Calculations on GaAl2P2As (I-4m2) with LDA (remark: doubtful) yield an effective mass of electrons of 0.33 m₀.
Calculations on Mg4Zn4S5Se3 (P3m1) with SCAN+rVV10 yield an effective mass of electrons of 0.22 m₀.
With r2SCAN, we obtain for ordered LiMg₀.₅Zn₀.₅Sb (P-4m2, tetragonal) (remark: doubtful) an effective mass of electrons of 0.16 m₀.
With PBEsol, we obtain for Ag₂MnS₄Sn (I-42m, tetragonal) (remark: doubtful: the gap is so narrow that the bands may be inverted) an effective mass of electrons of 0.11 m₀.
With OFR2, we obtain for Ag4SrPbO4 (C2) an effective mass of electrons of 0.66 m₀.
With LDA, we obtain for La2GaFeO6 (R-3) (remark: not the ground state) an effective mass of electrons of 3.25 m₀.
With PBEsol, we obtain for HNaPRb (P3m1, trigonal) an effective mass of electrons of 0.26 m₀.
Calculations on Be₂HgSSe₂ (P3m1, trigonal) with PBEsol yield an effective mass of electrons of 0.13 m₀.
With optB88-vdW, we obtain for Li2Lu2STe3 (C2) an effective mass of electrons of 0.78 m₀.
With r2SCAN, we obtain for CsRbPbBrI3 (Imm2) an effective mass of electrons of 0.22 m₀.
With r2SCAN+D3(BJ), we obtain for YHSeS (Pm) an effective mass of electrons of 1.15 m₀.
Calculations on Ba2SrPbTeS3 (Pm) with vdW-DF-cx (remark: doubtful) yield an effective mass of electrons of 0.59 m₀.
Calculations on ordered Mg₀.₂Cd₀.₈Se₀.₄Te₀.₆ (R3m, rhombohedral) with PBEsol yield an effective mass of electrons of 0.07 m₀.
With GFN1-xTB (tight binding), we obtain for W2MoS5Se (Cm) (remark: doubtful: it relaxed to a cell whose proportions differ from the given one's by over 8%) an effective mass of electrons of 0.84 m₀.
Calculations on B₆PSb₅ (P31m, trigonal) with r2SCAN yield an effective mass of electrons of 0.29 m₀.
With LDA, we obtain for BiBrCa₄Te₂ (I4/mmm, tetragonal) (remark: doubtful) an effective mass of electrons of 0.37 m₀.
With SCAN, we obtain for S₇SeSn₃Zr (P3m1, trigonal) an effective mass of electrons of 0.57 m₀.
Calculations on C₂MgNa₂O₆ (R-3m, rhombohedral) with PBEsol yield an effective mass of electrons of 0.85 m₀.
With OFR2, we obtain for ordered Mg₀.₅Cd₀.₂₅Zn₀.₂₅Se₀.₂₅S₀.₇₅ (Pm, monoclinic) an effective mass of electrons of 0.21 m₀.
With SG4, we obtain for AgNaSn2Cl6 (R3) an effective mass of electrons of 1.09 m₀.
Calculations on Al₃As₂P (Pmm2, orthorhombic) with LDA yield an effective mass of electrons of 0.36 m₀.
Calculations on Ca₄Po₃S (Pm-3m, cubic) with PBEsol yield an effective mass of electrons of 0.33 m₀.
Calculations on C₄HfSnTi₂ (P3m1, trigonal) with PBEsol yield an effective mass of electrons of 0.63 m₀.
Calculations on LiHfIrPb (F-43m) with r2SCAN yield an effective mass of electrons of 0.26 m₀.